DFT results

Calculations on orthorhombic palladium diselenide with r²SCAN yield a formation energy from the elements of -0.33 eV atom⁻¹.